r²SCAN gives SiSO (I2₁2₁2₁, #24) (remark: doubtful: the cell and its end members may not have kept one structure) a mixing enthalpy with respect to I4̄2d SiS₂ and I4̄2d SiO₂ of 97.96 meV per atom.